the second intermediate in the aqueous oxidation of the Si-As bond of SiH2(OH)-AsH2 (a cluster model of arsenic-doped silicon) by H2O2 with HCl, 3 further explicit waters, etchant at 1 mol/L, its parts already together, multistep oxidation; at this point: adduct by B3LYP-D4/C-PCM → interatomic distance r(Si-As) for the bond to the departing group 2.386 Å